Calculated properties

the reaction CF2O* → CFO* + F* on Ru(0001); harmonic transition-state theory on rev-vdW-DF2 (remark: this method missed its lab check on barriers); log10(kf/s⁻¹) at 200 °C: 11.8; log10(kf/s⁻¹) at 300 °C: 11.9; log10(kf/s⁻¹) at 400 °C: 12.0; log10 of the site-normalized backward rate constant in s⁻¹ at unit coverages, 300 °C: 3.0; log10 of the reaction probability per gas-surface collision at 300 °C: 0.0
near-interface Si dangling bond backed by three Si, SiO2 on Si(001), 0.7 Å into the Si from interface 2, total charge 0, reaction: Si• + H2 → Si-H + H; HSE06 (remark: one path at one site in one model; the released atom ends up bonded, not free; an end point may not be fully relaxed; more than one step, with one saddle converged; the path dips below its end; this method missed its lab check); barrier height for the reverse reaction: 1.06 eV